Mo$_{2}$Ta$_{3}$ (R$\bar{3}$m, No. 166) was studied in r2SCAN meta-GGA, where its net magnetic moment μ equals 0.00 μB per atom.